Computed values

According to PET-OMAD-S (machine-learned potential), neutral B_i in alpha-CTa2 (P-3m1, no. 164) (Ta-rich case, periodic cell with 27 atoms) has a defect formation energy of -0.17 eV. According to r²SCAN, the (11-20) facet of hexagonal Y2PTe (P63/mmc, no. 194) (thickness t = 8.1 Å) has a work function of 3.39 eV. According to r²SCAN, Sc_La in rhombohedral LaCuO3 (R-3c, no. 167) (sublattice concentration 1/8) has a substitutional energy of 1.56 eV. According to HSE, the (101) facet of tetragonal Pt4AgZn5 (P4/mmm, no. 123) (thickness t = 8.4 Å) has a computed band gap Eg of 0.00 eV.